At the PET-OMAD-S+D3(BJ) (machine-learned potential) level, C₅P₄ (R3c) shows a lowest optical phonon frequency at Γ (imaginary shown as negative) of 11.77 cm-1.
According to r2SCAN meta-GGA, SnGe₄Si (Imm2) (under an applied pressure of 3 GPa) has a calculated minimum vertical band gap of 0.347 eV.
According to HSE06 hybrid DFT, Ga4NP3 (P-4m2) has a calculated minimum vertical band gap of 1.372 eV.
According to HSE06 hybrid DFT, TiIn3 (I4/mmm) has a volume of 20.9 A^3/atom.